DFT results

Ti2TaMo2 (R-3m) | DFT-PBEsol | bulk modulus 189 GPa
Cu (Fm-3m), +5.4% shear strain between [001] and [110] | rSCAN | calculated band gap 0.00 eV; vs expt.: unstrained Cu (Fm-3m): band gap 0 eV (a metal, no gap)
Sc4In2AlN7 (R3m) | DFT (r2SCAN) (remark: without LO-TO splitting) | highest zone-center phonon frequency 684 cm-1
Hf3Rh (Fm-3m) | BEEF-vdW | lowest optical phonon at the zone centre (negative if imaginary) 106.4 cm⁻¹
YNbSe4 (C2/c), -2% biaxial strain in the (010) plane | PET-MAD-S 1.6 (machine-learned potential) | energy relative to the unstrained cell 8.221 meV/atom | mean in-plane stress, positive in tension -2.661 GPa
VRuCoSi3 (R3m), -1% biaxial strain in the (0001) plane | hybrid DFT (HSE06) | density of states within about 0.2 eV of the Fermi level 0.368 states/eV per atom | energy relative to the unstrained cell 2.937 meV/atom | mean in-plane stress, positive in tension -3.499 GPa
Sn6Se5Te (C2/m) | r2SCAN+SOC (remark: doubtful: the gap is so narrow that the bands may be crossed or inverted) | calculated smallest direct gap 0.181 eV
LiMgHgP (F-43m) | DFT-PBEsol (remark: without LO-TO splitting) | highest zone-center phonon frequency 259 cm-1